Simulation summary

When a Ga atom (bonded to 4 O; 3.95 Å from the defect) at interstitial H (charge +1; as a hydroxyl; nearest metals Ga at 2.5 Å, Ga at 2.6 Å, In at 2.6 Å, Ga at 2.9 Å and Zn at 3.1 Å) in a-InGaZnO4 is calculated with DFT-r2SCAN (remark: not checked against measurements; a learned potential made the glass; without the cell's charged background, about 0.2 eV higher per unit of positive charge; with the core hole its sign may differ), the Ga 1s binding energy shift in the initial-state approximation, relative to the Ga mean in the pristine film is 0.28 eV and the defect-induced initial-state shift in the Ga 1s binding energy of the same atom is 0.08 eV.